Computed values

crystal, space group, system, functional, upper cut-off frequency enclosing 50% of the integrated spectral thermal conductivity κ(ω) [cm^-1], upper cut-off frequency enclosing 90% of the integrated spectral thermal conductivity κ(ω) [cm^-1]
CrMnO6Sn, "P42nm, #102", T = 300 K, r2SCAN+U, 89, 244
O5SiZn2, "Imm2, #44", T = 600 K, DFT (r2SCAN), 43, 115